{"compound": "Si₂CS₂", "space_group": "I4̄m2, no. 119", "method": "HSE06+D3", "ΔE_f [eV atom⁻¹]": -0.49}
{"compound": "Bi₂Sb₂C₃H₆Te₅Cl₂", "space_group": "P1, no. 1", "method": "r2SCAN", "ΔE_f [eV atom⁻¹]": -0.31}
{"compound": "Sr3LaNi4H12", "space_group": "Im-3m", "method": "r2SCAN", "ΔE_f [eV atom⁻¹]": -0.47}
{"compound": "PbCu₂O₄", "space_group": "I4₁/a, no. 88", "method": "r²SCAN+U", "ΔE_f [eV atom⁻¹]": -0.91}
{"compound": "ZnGa₁₂As₂Se₁₃", "space_group": "Cm, no. 8", "method": "r2SCAN", "ΔE_f [eV atom⁻¹]": -0.66}
{"compound": "LuCdF₅", "space_group": "Cc, no. 9", "method": "PBE0", "ΔE_f [eV atom⁻¹]": -3.41}
{"compound": "LaIrB", "space_group": "P2₁/c, no. 14", "method": "r2SCAN", "ΔE_f [eV atom⁻¹]": -0.80}
{"compound": "YCrMoO6", "space_group": "P1", "method": "r2SCAN", "ΔE_f [eV atom⁻¹]": -2.66}